Calculated properties

formula  theory  remark  result
LaSb5O12(10-11) [R-3m] covered by CdS(10-10) [P63mc]  r2SCAN+rVV10 with HSE06 band edges  -  valence band offset (CdS relative to LaSb5O12) 1.29 eV; conduction band offset (CdS relative to LaSb5O12) -1.22 eV
crystalline Hf3ZrN4 on amorphous ZrO2 with 4.5 O/nm² between them  r²SCAN  a learned potential made the glass  work function Φ of the detached electrode 6.047 eV